Computed values

- non-crystalline InGaZnO4, O atom (bonded to 3 In and 1 Zn; 3.51 Å from the defect) at interstitial H (charge -1; as a hydroxyl; nearest metals In at 2.6 Å, Zn at 2.6 Å, Ga at 2.7 Å, In at 2.7 Å and In at 2.7 Å): r2SCAN meta-GGA (remark: such values missed their lab check; a learned potential made the glass; metals trap two of the electrons, and in HSE06 such forms are almost never as stable as charge +1) ¹⁷O NMR quadrupolar coupling parameter C_Q -2.69 MHz, electric field gradient asymmetry parameter 0.54